{"compound": "Al₂O₃(001)", "space_group": "P2₁/c", "system": "7.5 Å thick layer", "method": "BLYP", "IP [eV]": 6.56}
{"compound": "Ta2MoS5Se", "space_group": "Cm", "system": "sheet, 1 layer", "method": "MS1", "remark": "doubtful", "E_vac − EF [eV]": 5.90}
{"compound": "ScAgGa", "system": "film, in (100) orientation,, thickness ≈ 9 Å, indexed as {11-20} in the underlying hexagonal cell, Au substituted for the outermost Ag", "method": "HSE03", "E_vac − EF [eV]": 4.49}
{"compound": "NbWMo3", "space_group": "I4mm", "system": "(100) surface, 9.5 Å film", "method": "hybrid DFT (HSE06)", "E_vac − EF [eV]": 3.89}